Simulation summary

* zinc-blende aluminium phosphide: GFN1-xTB (tight binding) volume 22 Å³ per atom